Calculated properties

crystal & case & functional & remark & net per-cycle Si growth at 400 °C [atoms/nm²] & net per-cycle Ti growth at 400 °C [atoms/nm²] \\
\hline
thermally activated (plasma-free) ALD of Ti$_5$Si$_3$ on Ti$_5$Si$_3$(0001) exposing both Si and Ti, half-cycles in the order TiCl$_4$, Si$_2$H$_6$ & doses: 10 Pa for 2 s then 100 Pa for 10 s, with 5 s purges & a mean-field microkinetic model on optB88-vdW//rev-vdW-DF2 (worse than guessing on published processes) & this model missed its lab check; some by-products' volatility is assumed; self-limited growth, off the film's composition & 4.2 & 2.1 \\